First-principles data

r2SCAN meta-GGA run on Zn2Cu2Sr (C2/c) finished: E_form = -0.14 eV atom⁻¹
r2SCAN meta-GGA run on SrMn2Al9 (P6/mmm) finished: E_form = -0.20 eV atom⁻¹